First-principles data

Compound  Symmetry  System  Method  Remark  Result
α-aluminum(III) oxide  -  C_Al-O_i associate, charge -3, atom: O with 1 C at 1.25 Å and 2 Al at 1.93 to 2.02 Å, part of the defect  PBEsol ΔSCF on r2SCAN geometries  such values missed their lab check  core-level O 1s binding-energy shift (relative to the perfect crystal) -0.57 eV
diamond cubic Si  Fd-3m  Te on Si's site next to a vacancy of Si, charge +1, spin 1/2, about Cs symmetry, nucleus: Si with 4 Si at 2.34 to 2.38 Å, 5.94 Å from the atom with the most spin, mean of 2 alike  DD-PBE0 on HSE06 geometries  -  net spin on the atom (in its Voronoi cell) 0.022 electrons
Al3Hf  I4/mmm  Al vacancy, the 4d Al site, D022 structure  LAK + defect scattering theory  not checked against measurements  residual resistivity in the dilute limit (averaged over directions) 19.3 μΩ cm per at.%
the aqueous cleavage of the Si-O bond of Si(OH)3-OSn(OH)3 (a cluster model of a silicate of Sn) by HF with H3O⁺  -  3 further explicit waters, etchant at 1 mol/L, its parts already together, associative path  ωB97M-V/SMD//B3LYP-D4  this method missed its lab check; includes the metal's uptake of water; the metal may hold too few waters; forms with a further bridge, which can be much lower, were left out  Gibbs energy of the product complex relative to the separated reactants (25 °C) -65.2 kJ/mol
non-crystalline InGaZnO4  -  H atom (of a hydroxyl; nearest O at 0.978 and 1.97 Å; its O has Zn at 1.96 Å (which has 5 O), Zn at 2.10 Å (4 O), In at 2.25 Å (5 O)) at interstitial H (charge -1; as a hydroxyl; nearest metals Zn at 2.4 Å, In at 2.6 Å, In at 2.6 Å, Zn at 2.8 Å and In at 3.2 Å)  r2SCAN  such values missed their lab check, which had only other elements; a learned potential made the glass; it may ionize in a larger cell; metals trap two of the electrons, and in HSE06 such forms are almost never as stable as charge +1; includes a lasting rearrangement of the glass  quadrupole coupling C_Q of ²H 0.257 MHz; field-gradient asymmetry η 0.06
hydroxylated α-cristobalite SiO2(101) (single silanols, 4.9 OH/nm²)  -  band of the bend of OH bonded to Si (mixed with the motion of the slab's own bonds; Si-O stretch of OH bonded to Si; the higher in wavenumber of 2 such; 4 modes per cell) at the reacting site before the step O-H* + Hf(OMe)4 → O-Hf(OMe)3* + MeOH, supercell cross-section 1.6 nm²  rev-vdW-DF2  such values missed their lab check in r2SCAN+rVV10  harmonic wavenumber (intensity-weighted mean) 963 cm-1
process e⁻ + Si3H8 → Si2H5 + SiH3⁻ (dissociative attachment, gas phase)  -  -  CCSD(T)//ωB97X-D3(BJ)  not checked against measurements  thermochemical threshold energy at 0 K 1.82 eV
H_i near the a-HfO2/a-InGa3Zn2O8 interface  -  z = 6.0 Å into a-HfO2 (z = 0 at interface 2), nearest bonded atoms 1 O at q = +1 and 2 Hf at q = -1  HSE06  one site in one model; one charge is only metastable; not converged with the cell's size; this method missed its lab check; includes rebonding  mass-weighted displacement ΔQ between the charge states (+1/-1) 22.7 amu^½ Å
unmodified (10-10) surface of B4-type (wurtzite) ZnO  -  reaction Zn* + BCl3(g) → [1 B in Zn's place, with 1 Cl adsorbed]* + ZnCl2(g) at a top Zn atom (originally bonded to 3 O), 1.34 nm^2 surface supercell  r2SCAN+rVV10  not checked against measurements  reaction energy of the conversion -2.87 eV
amorphous Ga-Zn oxide (Ga:Zn = 5:1)  -  Ga atom (bonded to 4 O; 3.48 Å from the defect) at interstitial H (charge -1; as H on metal; nearest metals Ga at 1.6 Å, Ga at 2.4 Å, Ga at 2.9 Å, Ga at 3.0 Å and Zn at 3.1 Å)  HSE06 on r2SCAN geometries  such values missed their lab check; a learned potential made the glass; usually not the lowest form at this charge  quadrupole coupling C_Q of ⁷¹Ga 14.8 MHz
reaction Al(hfac)* → Al* + hfac* on Rh(111)  -  hfac: hexafluoroacetylacetonate  optB88-vdW//rev-vdW-DF2  this method puts whole depositions too far uphill  reaction energy (each species adsorbed separately) 1.27 eV
the second transition state in the aqueous cleavage of the Ga-O bond of [Ga(OH)3-OSi(OH)3]⁻ (a cluster model of a silicate of Ga) by HCl  -  3 further explicit waters, etchant at 1 mol/L, its parts already together, a path on which the metal first binds the new group; at this point: Ga-O breaks and H transfer  B3LYP-D4/C-PCM  -  Ga-O distance (bond to the leaving group) 2.034 Å; magnitude of the imaginary frequency 464 cm-1